Simulation summary

Compound, Symmetry, System, Method, Specific surface energy [J m⁻²]
Ta₆C₂N (11-20), P312, d_slab = 5.4 Å, r2SCAN, 3.63